europium carbodiimide (EuCN2) in R-3m, #166 by DFT-HSE06 => E_g (HSE06) 1.81 eV
CdAu2Y in Fm-3m, #225 by DFT-r2SCAN => computed energy gap 0.00 eV
CoFe3HfLu in R3m, #160 by DFT-r2SCAN => magnetic moment 1.18 μB per atom
AlLa2Ge2 in Cmcm, #63 by DFT-r2SCAN => atomic volume 25.3 A^3/atom
copper molybdate (CuMoO4) in P4_2/m, #84 by DFT-r2SCAN => magnetic moment 0.00 μB per atom
PdNiCs2F8 in P4/mmm, #123 by r2SCAN+U => computed energy gap 1.09 eV
CoBa2Si2O7 in C2/c, #15 by PBE+U => computed energy gap 3.47 eV
KAgCrF6 in P2/m by r2SCAN+U => mass per unit volume 3.72 g/cm³, formation energy ΔE_cp relative to the most competing phases 50 meV/atom
La3O2S2 in R-3m by DFT-PBE => bulk modulus 89 GPa
Ba2(OH)4·3H2O in Pm, #6 by DFT-HSE06 => computed energy gap 5.55 eV
TiGeBr6 in R-3, #148 by HSE06+D3 => atomic volume 26.9 A^3/atom
Th2BaRaO6 in Imm2, #44 by DFT-HSE06 => atomic volume 18.5 A^3/atom